Q: What does HSE06 ΔSCF on r2SCAN+rVV10 geometries give for a C atom (bonded to 3 H and Si) of gaseous trichloro(methyl)silane (SiMeCl3) (isolated molecule)?
A: The C 1s XPS binding energy on the vacuum scale with single-line experimental calibration is 290.93 eV and the C 1s core-level shift with respect to C bound to 4 H atoms in gaseous CH4 is 0.09 eV.

Q: What does HSE06 ΔSCF on r2SCAN+rVV10 geometries give for a C atom (bonded to H and 2 C, and to Al of the surface) of intact adsorbed thiophene on bare α-Al2O3(0001) (coverage 0.73 per nm²) (remark: its lab check passed, but had no case like this)?
A: The C 1s core-level binding energy (CLBE, from the surface's pre-adsorption vacuum level, aligned to one measured peak) is 290.78 eV.

Q: What does r2SCAN ΔSCF on r2SCAN+rVV10 geometries give for a surface C atom (bonded to 3 H, and to O of the adsorbate; 1.3 Å below the adsorbate-free surface's top heavy atom) beside reacted O2 (turned into CH3O2 (with CH3 from the slab, on Si)) on TMS-functionalized α-cristobalite SiO2(101) with 2.4 O-TMS and 2.4 OH per nm² (coverage 0.61 per nm²) (remark: its lab check passed, but had no case like this; one of several forms of this termination; other products may be lower)?
A: The C 1s core-level binding energy (CLBE, from the surface's pre-adsorption vacuum level, aligned to one measured peak) is 291.47 eV.

Q: What does RPBE ΔSCF on r2SCAN+rVV10 geometries give for a C atom (bonded to O and Ru, and to 3 Ru of the surface; one of 2 alike) of intact adsorbed RuCpEt(CO)2 on bare Ru(0001) (coverage 0.99 per nm²) (remark: its lab check passed, but had no case like this; at best metastable, as a reacted form is lower)?
A: The C 1s BE (vs. EF, one-point calibration to experiment) is 285.32 eV.

Task: estimate the r2SCAN ΔSCF on r2SCAN+rVV10 geometries result for a C atom (bonded to 3 H and C; one of 2 alike) of intact adsorbed acetylacetone (enol) on bare MgO(100) (coverage 0.71 per nm²) (remark: at best metastable, as a reacted form is lower).
Answer: C 1s core-level binding energy (CLBE, from the surface's pre-adsorption vacuum level, aligned to one measured peak) 290.46 eV

Q: What does PBEsol ΔSCF on r2SCAN+rVV10 geometries give for a C atom (bonded to O and 2 C, and to W of the surface) of intact adsorbed acetone on clean W(110) surface (coverage 0.88 per nm²) (remark: its lab check passed, but had no case like this)?
A: The C 1s BE (vs. EF, one-point calibration to experiment) is 285.27 eV.

Task: estimate the r2SCAN ΔSCF on r2SCAN+rVV10 geometries result for a C atom (bonded to 3 H and C; one of 4 alike) of intact adsorbed Si(OEt)4 on clean Mo(110) surface (coverage 0.89 per nm²) (remark: its lab check passed, but had no case like this; partly dissociated, with a bond stretched by over 18%; the hole is probably overscreened in this small cell; a charge-transfer final state, so the main line may lie higher).
Answer: C 1s BE (vs. EF, one-point calibration to experiment) 285.71 eV

Q: What does r2SCAN ΔSCF on r2SCAN+rVV10 geometries give for a C atom (bonded to O and Co; one of 3 alike) of intact adsorbed dicobalt hexacarbonyl tert-butylacetylene on clean RuAl(110) surface (coverage 1.00 per nm²) (remark: its lab check passed, but had no case like this; at best metastable, as a reacted form is lower)?
A: The C 1s BE (vs. EF, one-point calibration to experiment) is 286.37 eV.

Task: estimate the HSE06 ΔSCF on r2SCAN+rVV10 geometries result for a C atom (bonded to H and 2 C; the 3rd highest in binding energy of 3 such) of gaseous phenol (isolated molecule).
Answer: C 1s XPS binding energy on the vacuum scale with single-line experimental calibration 290.10 eV and C 1s core-level shift with respect to C bound to 4 H atoms in gaseous CH4 -0.74 eV

Task: estimate the r2SCAN ΔSCF on r2SCAN+rVV10 geometries result for a C atom (bonded to O and 2 C) of intact adsorbed hexafluoroacetylacetone (enol) on clean TiN(100) surface (coverage 0.86 per nm²) (remark: its lab check passed, but had no case like this; at best metastable, as a reacted form is lower).
Answer: C 1s BE (vs. EF, one-point calibration to experiment) 286.35 eV

Task: estimate the RPBE ΔSCF on r2SCAN+rVV10 geometries result for a C atom (bonded to H, 2 N and Y; one of 3 alike) of gaseous tris(N,N'-diisopropylformamidinato)yttrium (Y(iPr-fmd)3) (isolated molecule) (remark: its lab check passed, but lacked some of these elements).
Answer: C 1s XPS binding energy on the vacuum scale with single-line experimental calibration 291.18 eV and C 1s core-level shift with respect to C bound to 4 H atoms in gaseous CH4 0.34 eV

Q: What does HSE06 ΔSCF on r2SCAN+rVV10 geometries give for a C atom (bonded to 3 H and C; one of 2 alike) of gaseous methoxo(methyl)bis(methylcyclopentadienyl)zirconium (Zr(MeCp)2Me(OMe)) (isolated molecule) (remark: its lab check passed, but lacked some of these elements)?
A: The C 1s XPS binding energy on the vacuum scale with single-line experimental calibration is 290.47 eV and the C 1s core-level shift with respect to C bound to 4 H atoms in gaseous CH4 is -0.38 eV.